DFT results

* Hf₂Si₂O₅N₂ in non-crystalline form, reaction Si-N + H2 → Si-H + H-N of one molecule with one Si-N bond, at one 1.68 Å bond picked for a low transition state, with the attacked Si bonded to 2 O and 2 N, and the leaving N to 2 Si and 1 Hf at angles of 121° and 128° to the bond: r2SCAN+rVV10 (remark: this method missed its lab check on reaction energies; a learned potential made the glass; other bonds change too; the search is unsure in glasses with a metal; the attacked bond doesn't fully break) change in Gibbs free energy on reaction at 1 bar per gaseous species and 25 °C 0.91 eV, change in Gibbs free energy on reaction at 1 bar per gaseous species and 400 °C 1.41 eV, change in Gibbs free energy on reaction at 1 bar per gaseous species and 900 °C 2.09 eV